Computed values

gaseous Pd(PF3)2, name: bis(trifluorophosphine)palladium by ωB97X-D3(BJ) => Hirshfeld charge q(Pd) 0.18 e, Hirshfeld charge on each trifluorophosphine ligand -0.09 e